Simulation summary

Formula & System & Method & Remark & Isotropic hfcc a(³¹P) [MHz] & ³¹P anisotropic hyperfine coupling constant b (A∥ = a + 2b) [MHz] \\
\hline
zinc-blende gallium phosphide & vacancy-Zn pair (Va_P–Zn_Ga), charge +1, spin 1/2, about C3v symmetry, nucleus: P with 4 Ga at 2.36 Å, 5.79 Å from the atom with the most spin, mean of 6 alike & DD-PBE0 on HSE06 geometries & this charge is never the stable one; the isotropic part lacks core polarization & 16.8 & 1.42 \\